Calculated properties

Crystal	Functional	Newly formed Sn–N bond distance in product 1 [angstrom]	Sn–N Mayer bond order in the first product (new bond)	q<sub>Hirshfeld</sub>(Sn) in product 1 [e]	Si-Cl distance (new bond, second product) [angstrom]	MBO of the newly formed Si–Cl bond in product 2	q<sub>Hirshfeld</sub>(Si) in product 2 [e]
the gas-phase ligand exchange SnCl2 + SiH3N(CH3)2 → Sn(N(CH3)2)Cl + SiH3Cl	ωB97X-D3(BJ)	2.01	1.04	0.40	2.05	1.13	0.34